HSE06 band edges on the r²SCAN+rVV10 line-up predicts that an MFM capacitor at 0 V (ferroelectric: Pca21 Hf₀.₅Zr₀.₅O₂ (001), both electrodes: Si-terminated CoSi₂ (001)) (8 cation planes thick, ordered alloy, fluorite-type CoSi2 strained to fit the film, abrupt single-domain model, polarization counted from cubic fluorite, with 1/2 O removed for each outermost cation at its top interface, polarized away from the top interface) (remark: this method missed its lab check; the electrode is strained by up to 5.1%) has a Schottky barrier for electrons ΦBn (P away from the contact) of 2.19 eV, an electron Schottky barrier height with polarization pointing toward the interface of 2.02 eV, a p-type Schottky barrier with polarisation pointing away from the interface of 3.57 eV and a Schottky barrier for holes ΦBp (P toward the contact) of 3.74 eV. r²SCAN+rVV10 predicts that the band of the symmetric C-H stretch of CH3 bonded to N (5 modes per cell) at the reacting site after the step Zr-O-H* + Hf(NMe2)4 → Zr-O-Hf(NMe2)3* + HNMe2 (earlier: ZrCl4 binds at O-H and loses Cl as HCl, then H2O replaces the grafted group's Cl with OH, releasing HCl (three times)) on α-cristobalite SiO₂(101) slab bearing 4.9 single silanols (≡Si-OH) per square nanometer of surface (1.6 nm² cell) (remark: such values missed their lab check in r2SCAN+rVV10; the product may have lower forms) has a harmonic wavenumber of the lowest mode in the band of 2928 cm^-1 and a highest harmonic normal-mode frequency within the band of 2943 cm^-1. RPBE on rescaled r²SCAN geometries predicts that sulfur trapped by the carbon vacancy in dimolybdenum carbide (Mo₂C) [Pbcn, orthorhombic] (remark: not checked against measurements; the lowest interstitial has a host atom off its site, which may take a high barrier to reach; in the undisturbed crystal it would dissolve less, bind to vacancies more strongly and perhaps move faster) has a log₁₀ cv for 50% S trapping at 100 °C (cv in vacancies per host atom) of -26.7, a log₁₀ cv for 50% S trapping at 400 °C (cv in vacancies per host atom) of -14.7 and a log₁₀ cv for 50% S trapping at 800 °C (cv in vacancies per host atom) of -9.1. B3LYP-D4/C-PCM gives the reaction intermediate for Ge–Sn bond cleavage by F⁻ in GeH₂(OH)-SnH₃ (GeSn cluster model) in aqueous solution (3 further explicit waters, etchant at 1 mol/L, direct path with no adduct; at this point: with the bond broken and a new group on the center) a length of the Ge–Sn bond to the leaving group of 4.411 Å and an angle between the newly bound group and the leaving group at the reaction center of 124 °. HSE06 on r²SCAN geometries predicts that an O atom (bonded to 2 In and 2 Zn; 2.92 Å from the defect) (the lower in coupling of 2 such) at an O vacancy (charge +2; the missing O was bonded to 2 In and 2 Zn; nearest metals Zn at 2.3 Å, Zn at 2.3 Å, In at 2.7 Å, In at 3.0 Å and Zn at 3.0 Å) in non-crystalline In-Zn oxide of metal composition In:Zn = 1:2 (remark: such values missed their lab check; a learned potential made the glass) has a ¹⁷O quadrupole coupling constant (C_Q) of -3.03 MHz. r²SCAN ΔSCF on r²SCAN+rVV10 geometries predicts that a C atom (bonded to 2 H, C and I) of intact adsorbed EtI on hydroxylated monoclinic ZrO2(-111), with 4.5 bridging OH per nm² (coverage 0.75 per nm²) (remark: its lab check passed, but had no case like this) has a binding energy Eb of the carbon 1s level with respect to the vacuum level of the surface without adsorbates (calibrated to one measured line) of 290.67 eV. r²SCAN molecular dynamics gives the sulfur recoil atom in tungsten disulphide (WS₂) (2H polytype, bonded to 3 W, 150-atom cell at 0 K, at r2SCAN+rVV10's lattice, kicked along [-0.11 -0.89 1 -0.55], 104° from pointing at a bonded neighbour, on a line that passes 1.1 Å from the S atom 4.7 Å ahead, one trajectory after a recoil of 15.7 eV) a primary knock-on atom (PKA) kinetic energy Ek at a simulation time of 40.21 fs of 3.77 eV, a primary knock-on atom (PKA) kinetic energy Ek at a simulation time of 58.05 fs of 1.55 eV, a primary knock-on atom (PKA) kinetic energy Ek at a simulation time of 88.18 fs of 1.61 eV, a primary knock-on atom (PKA) kinetic energy Ek at a simulation time of 131.73 fs of 1.35 eV, a primary knock-on atom (PKA) kinetic energy Ek at a simulation time of 201.05 fs of 0.24 eV and a primary knock-on atom (PKA) kinetic energy Ek at a simulation time of 294.48 fs of 0.76 eV. r²SCAN+rVV10//rev-vdW-DF2 predicts that the dissociation step *CHCC(O)CHCHCC → *CCCHCHCO + *CHC on the (100) facet of Rh (remark: the same calculation in rev-vdW-DF2 missed its lab check) has an activation energy from the adsorbed reactant of 0.79 eV. r²SCAN+rVV10 predicts that Er-doped monoclinic HfO₂ (P21/c) with Er on 6.25% of cation sites and charge-compensating vacancies on 1.56% of O sites (clamped to the polar phase's (001) plane at -2% biaxial strain, in its own lowest orientation, one quasi-random Hf30Er2O63 cell) (remark: not checked against measurements) has an energy relative to the polar orthorhombic Pca2_1 film of -19.2 meV per formula unit. harmonic transition-state theory on optB88-vdW//rev-vdW-DF2 gives CH₃CH₂I* → C₂H₅* + I* on Ru(0001) precovered with 9.8 CO/nm² (1.02 nm² cell) (remark: the same calculation in rev-vdW-DF2 missed its lab check on clean surfaces' barriers; any barrier to entering the layer is left out) a log10 of the reactive sticking probability at 300 °C, assuming no blocking by the layer of 0.0. r²SCAN with HSE06 band edges gives Be on Ti's site in tetragonal BaTiO3 [P4mm] (in the growth that favours it most, with chemical potentials relative to the elements of -4.85 eV for Be and -8.88 eV for Ti) (remark: the perfect host is probably unstable at 0 K; not checked against measurements) a formation energy in the +2 charge state with the Fermi level at the valence band maximum of 1.23 eV, a formation energy in the +1 charge state with the Fermi level at the valence band maximum of 1.93 eV, a formation energy in the -2 charge state with the Fermi level at the valence band maximum of 4.70 eV and a defect formation energy E^f for a mid-gap Fermi level of 1.39 eV. GGA-PBEsol gives P42/nmc-phase Hf₀.₇₅Zr₀.₂₅O₂ whose cation sites are 12.5% Sc and whose O sites are 3.12% vacant, the vacancies compensating the dopant (stress-free, one quasi-random Hf21Zr7Sc4O62 cell) (remark: the same calculation in r2SCAN+rVV10 missed its lab check; the tetragonal cell is distorted, and is tetragonal only on average) a direction-averaged clamped-strain static permittivity of 38.9, a smallest principal component of the clamped static dielectric tensor of 26.1, an intermediate principal static dielectric constant (strain-clamped) of 41.3 and a maximum principal value of the clamped static dielectric tensor (constant strain) of 49.2. RPBE gives diffusion of the pair of substitutional B and a vacancy on Si sites in bulk C11b WSi2 (remark: not checked against measurements) a migration activation energy of 0.64 eV. LDA on r²SCAN+rVV10 geometries predicts that a polar Pca2_1 HfO₂(001) slab between the (110) faces of two tungsten electrodes shorted together (8 cation planes thick, bcc W strained to fit the film, abrupt single-domain model, polarization counted from cubic fluorite, with 1 O added for each outermost cation at its top interface) (remark: not checked against measurements; such voltages were far off in lab checks, mostly with the wrong sign) has a (φn^top − φn^bottom)/e at zero displacement field of -0.08 V. r²SCAN ΔSCF on r²SCAN+rVV10 geometries predicts that a surface Ti atom (bonded to 9 Ti, and to 3 C of the adsorbate; 0.2 Å above the adsorbate-free surface's top heavy atom) beside reacted acetylacetone (enol) (split into C5H7O (on Ti), O (on Ti) and H (on Ti)) on clean Ti(0001) (coverage 0.84 per nm²) (remark: its lab check passed, but had no case like this; other products may be lower) has a BE(Ti 2p3/2) relative to the Fermi edge with single-line experimental calibration of 453.71 eV, a ΔEB(Ti 2p3/2) relative to the substrate line of -0.02 eV, an initial-state Ti 2p3/2 chemical shift referenced to the substrate signal of 0.02 eV and a final-state (screening) contribution to the Ti 2p3/2 binding energy shift from the substrate line of -0.04 eV. r²SCAN+rVV10 gives the reaction C-C + HBr → C-Br + H-C of one molecule with one C-C bond in a-C:H with 36 at.% H (modeled as C₉₆H₅₄) (at one 1.57 Å bond picked as typical, with the attacked C bonded to 1 H and 3 C, and the leaving C to 4 C at angles of 98°, 104° and 121° to the bond) (remark: the glass is a bond-switching model) a calculated supercell bandgap at the Γ point prior to insertion of the molecule of 2.22 eV and a calculated Γ-point electronic gap of the cell in the initial state (molecule in place, not yet reacted) of 2.13 eV. rev-vdW-DF2 predicts that Fe on N's site in free-standing monolayer h-BN (remark: depends on the cell's size; not checked against measurements) has a formation energy when neutral (from bcc Fe and N2 gas) of 8.33 eV. LAK on r²SCAN geometries predicts that a Ga atom (bonded to 4 O; 3.52 Å from the defect) at interstitial H (charge +1; as a hydroxyl; nearest metals Ga at 2.4 Å, Ga at 2.5 Å, Zn at 2.8 Å, Zn at 2.8 Å and Ga at 3.0 Å) in non-crystalline Ga-Zn oxide of metal composition Ga:Zn = 1:1 (remark: such values missed their lab check; a learned potential made the glass) has a ⁷¹Ga QCC (C_Q) of 14.3 MHz. PBEsol ΔSCF on r²SCAN+rVV10 geometries gives a surface Zn atom (bonded to 4 O; 1.3 Å below the adsorbate-free surface's top heavy atom; one of 2 alike) beside reacted iPrOH (split into C3H7O (on Zn) and H (on O)) on hydroxyl-terminated wurtzite ZnO(0001) with bridging OH at a surface density of 5.6 nm⁻² (coverage 0.92 per nm²) (remark: the slab has an unscreened polarization field; the slab's own field lowers the top's lines by roughly 0.2 eV against the substrate's; its calibration, in a metal, may not carry over; other products may be lower) a binding energy Eb of the zinc 2p3/2 level with respect to the vacuum level of the surface without adsorbates (calibrated to one measured line) of 1024.64 eV. harmonic transition-state theory on r²SCAN+rVV10//rev-vdW-DF2 gives the reaction Ni(tmeda)Cl2* → Ni(CH3N(CH3)CH2CHN(CH3)CH3)Cl2* + H* on Al-terminated NiAl(100) (tmeda: tetramethylethylenediamine) (remark: the same calculation in rev-vdW-DF2 missed its lab check on barriers; may be bound too weakly, as this method favours another spin; the barrier may be far too high, as the path may not begin at the reactant's lowest pose; it probably has a faster way to split) a log₁₀ of the forward rate constant kf (s⁻¹) at 200 °C of -1.1, a log₁₀ of the forward rate constant kf (s⁻¹) at 300 °C of 1.7, a log₁₀ of the forward rate constant kf (s⁻¹) at 400 °C of 3.7, a log10 of the reverse rate coefficient in s⁻¹ per surface site at 300 °C, for unit coverages of the reacting species of -2.6 and a reactive sticking coefficient at 300 °C (log10) of 0.0. r²SCAN-D4//ωB97X-D3(BJ) gives dissociation of bis(trimethylsilyl)amide from BCl₂(hmds) in the gas phase (hmds: bis(trimethylsilyl)amido) (remark: not checked against measurements) a bond dissociation energy D_0 of 5.21 eV. DD-PBE0 on r²SCAN geometries gives an additional silver atom in the amorphous La₂O₃ matrix (charge 0, mean over cells) (remark: not checked against measurements; a learned potential made the glass; the glass settles at the lowest site, which raises the barrier; charge or spin leaves the guest in some cells) a diffusion barrier for 10 Å of travel starting at the global-minimum site of 2.30 eV. PBEsol ΔSCF on r²SCAN+rVV10 geometries predicts that a Cl atom (in AlCl2; bonded to Al) of the adsorbed product of the step O-H* + AlCl3 → O-AlCl2* + HCl on hydroxylated (111)-oriented slab of bixbyite In₂O₃ with 3.4 bridged OH groups per nm² (coverage 0.56 per nm²) (remark: not checked against measurements; the product may have lower forms) has a ΔBE(Cl 2p3/2) vs. Cl bonded to Al in AlCl₃(g) of -3.19 eV. r²SCAN gives Ti2AlN [P63/mmc] (MAX-phase structure, in tension along [0001], other stresses relaxed) a minimum Ti–Al distance at maximum stress among atoms that are neighbors in the unstrained crystal of 3.3 Å, a max. Ti-Al interatomic distance at max. stress (zero-strain neighbor list) of 3.30 Å, a minimum Ti–N distance at maximum stress among atoms that are neighbors in the unstrained crystal of 2.1 Å, a max. Ti-N interatomic distance at max. stress (zero-strain neighbor list) of 2.10 Å, a d_min(Al–Al) at peak stress (neighbor pairs of the unstrained lattice) of 2.91 Å and a d_max(Al–Al) at peak stress over the neighbour pairs of the undeformed lattice of 2.91 Å. HSE predicts that the vacancy–titanium complex (V_{O}–Ti_{Hf}) in ferroelectric orthorhombic hafnia (charge -1, spin 1/2, on the O site with 4 Hf at a mean 2.18 Å, about C1 symmetry, nucleus: O with 1 Ti at 1.99 Å and 2 Hf at 2.06 to 2.10 Å, 1.99 Å from the atom with the most spin) (remark: the electron may be partly the host's own) has an a_iso(¹⁷O) of 4.56 MHz, an anisotropic part b of the ¹⁷O hyperfine interaction (A∥ = a_iso + 2b) of -0.88 MHz, a ¹⁷O nuclear quadrupole coupling e²Qq/h of 1.64 MHz, a quadrupole asymmetry parameter of 0.53, a Voronoi atomic spin population ρ of -0.001 electrons and a Ns↑ − Ns↓ in the atom's PAW sphere of -0.001 electrons. rev-vdW-DF2 gives an ordered monolayer of the sulfonic acid C4H10O3S (R-SO3H → RSO3* + ½ H2, R = butyl) on bare Ag(111) (4.63 molecules per nm², 1 per cell) a N_gauche in the tails of 0 per cell, a ⟨N_bonds⟩ (molecule–surface) of 3 per molecule and a bond length ⟨r(O_mol–Ag_surf)⟩ of 2.31 Å. r²SCAN predicts that AlSb (F-43m) with Zn on 1.56% of the Al sites (2.7×10²⁰ cm⁻³) (periodic array of neutral dopants, at the undoped r2SCAN+rVV10 lattice, no spin-orbit coupling) (remark: not checked against measurements) has a host-core-aligned shift of the valence band maximum (VBM) with doping of 0.057 eV, an unfolded weight at the valence band edge Ev of 95 %, a Zn character at the top of the valence band of 1.2 %, a host-core-aligned shift of the conduction band minimum (CBM) with doping of 0.025 eV, a conduction-band-edge spectral weight after doping of 99 % and a Zn character of the CBM of 0.4 %. r²SCAN+rVV10//rev-vdW-DF2 predicts that SiH₃Br(ads) on the mixed Sc–Si termination of ScSi(010) (unit cell edges c < a < b) (remark: the same calculation in rev-vdW-DF2 missed its lab check; some starts fell apart, so it may be short-lived) has an adsorption energy E_ads (negative = bound) of -1.76 eV and a formation energy taking SiH₄(g), HBr(g) and H₂(g) as reference states of -2.54 eV. HSE gives a Ge vacancy near the interface of Al2O3 on Ge(001) (4.7 Å into the Ge from interface 1, the upper (001) face of Ge against Al2O3, at a site bonded to 4 Ge) (remark: one site in one model; one charge is only metastable; not converged with the cell's size; this method missed its lab check; includes rebonding) a configuration coordinate displacement ΔQ for the 0/-2 transition of 9.1 amu^½ Å. HSE gives an O vacancy with added 2 F near the interface of orthorhombic Hf0.5Zr0.5O2(100) on amorphous Al2O3 (0.7 Å into the amorphous Al2O3 from interface 1) (remark: one site in one model; shallow levels aren't counted) a most stable charge state for EF at the valence band maximum of orthorhombic Hf₀.₅Zr₀.₅O₂ of 2 e and a stable charge state with the Fermi level at the CBM of orthorhombic Hf₀.₅Zr₀.₅O₂ of 0.00 e. HSE06 ΔSCF on r²SCAN+rVV10 geometries predicts that a C atom (in C4H10AlO; bonded to 3 H and C; 3.2 Å above the adsorbate-free surface's top heavy atom) of reacted AlMe2(OiPr) (split into C4H10AlO (on Ga and O) and CH3 (on Ga)) on bare β-Ga2O3(010) (coverage 0.73 per nm²) (remark: its lab check passed, but had no case like this; the surface is metastable, as it has a lower form; other products may be lower) has a binding energy Eb of the carbon 1s level with respect to the vacuum level of the surface without adsorbates (calibrated to one measured line) of 289.94 eV. HSE gives a tungsten-for-germanium substitution in rutile germania (charge +1, spin 1/2, about D2h symmetry, nucleus: Ge with 6 O at 1.85 to 1.92 Å, 2.95 Å from the atom with the most spin, mean of 2 alike) (remark: the isotropic part lacks core polarization) a smallest-magnitude principal value of the ⁷³Ge hyperfine tensor of -62.0 MHz, a ⁷³Ge A-tensor principal component (second largest in magnitude) of -62.5 MHz and a principal ⁷³Ge HFCC of greatest magnitude of -65.1 MHz.